Computed values

The reaction C2H6ClOSi* + H* → C2H7ClOSi at a full inhibitor layer of dichlorodimethylsilane (bound by SiMe2Cl2 + H* → SiC2H6Cl* + HCl; 3.6 per nm²) on a-Al2O3 (7.2 OH/nm²) (1.11 nm² cell) was studied in r2SCAN+rVV10 (remark: one patch of a glass that a learned potential made; the slab has a lower form), where its H–O separation at the saddle point for the bond that forms equals 1.14 Å, its d_TS(O–H) of the bond cleaved in the reaction equals 1.30 Å, its d_TS(O–Al) of the bond cleaved in the reaction equals 2.01 Å, its lower bound on the imaginary frequency of the transition state equals 569 1/cm and its E_a(with ZPE) − E_a(without ZPE) equals -0.11 eV.
Within r2SCAN+rVV10, the reaction OH* + PhCOOH → C7H5O2* + H2O (PhCOOH = benzoic acid) on methylated amorphous SiO2 with 2.8 Si-CH3/nm² and 1.4 OH/nm² (model of SiOCH) (1.45 nm² cell) (remark: one patch of a glass that a learned potential made; the slab may have a lower form) is found to have a H–O separation at the saddle point for the bond that forms of 0.98 Å, a Si–O separation at the saddle point for the bond that forms of 1.68 Å, a d_TS(O–H) of the bond cleaved in the reaction of 1.79 Å, a d_TS(Si–O) of the bond cleaved in the reaction of 2.38 Å, a lower bound on the imaginary frequency of the transition state of 135 1/cm and a ZPE(TS) − ZPE(separated reactants) of 0.02 eV.
The reaction C3H9OSi* + H* → C3H10OSi at a full inhibitor layer of hexamethyldisilazane (bound by SiMe3(NHSiMe3) + H* → SiC3H9* + SiC3H11N; 2.5 per nm²) on a-HfO2 (6.7 OH/nm²) (1.19 nm² cell) was studied in r2SCAN+rVV10 (remark: one patch of a glass that a learned potential made), where its H–O separation at the saddle point for the bond that forms equals 1.11 Å, its d_TS(O–H) of the bond cleaved in the reaction equals 1.35 Å, its d_TS(O–Hf) of the bond cleaved in the reaction equals 2.19 Å, its lower bound on the imaginary frequency of the transition state equals 369 1/cm and its E_a(with ZPE) − E_a(without ZPE) equals -0.09 eV.